Calculated properties

At the DD-PBE0 on HSE06 geometries level, a Mo substitutional on Si in 4H-SiC (4H polytype, charge 0, spin 1, on the quasi-cubic site of Si, about C3v symmetry, nucleus: Si with 4 C at 1.87 to 1.90 Å, 3.04 Å from the atom with the most spin, mean of 3 alike) (remark: the isotropic part lacks core polarization) shows an isotropic ²⁹Si hyperfine parameter A_iso of -29.1 MHz and a ²⁹Si dipolar hyperfine coupling T (A∥ = a_iso + 2T) of -1.50 MHz.